formula & case & method & remark & zero-point correction to the activation barrier from the adsorbed state [eV] \\
\hline
α-cristobalite SiO2(101) with 4.9 single silanols per nm² & etch step (*O)3Si(OH) + HF(g) + NH3(g) → (*O)2SiF(OH) + *OH + NH3(g) (HF breaking the Si-O back bond, with NH3 as the proton's relay), 1.63 nm² cell & r2SCAN+rVV10 & other bonds change too; the saddle covers only a later part of the step & -0.06 \\